Calculated properties

| formula | method | remark | 200 °C forward rate constant, log10(k/s⁻¹) | 300 °C forward rate constant, log10(k/s⁻¹) | 400 °C forward rate constant, log10(k/s⁻¹) | log10 of the reverse reaction rate per site in s⁻¹ at unit coverages and 300 °C |
|---|---|---|---|---|---|---|
| dissociation of adsorbed SiHF2 into adsorbed SiF2 and H on W(110) | harmonic transition-state theory on r²SCAN+rVV10//rev-vdW-DF2 | the same calculation in rev-vdW-DF2 missed its lab check on barriers | 12.6 | 12.7 | 12.8 | 10.7 |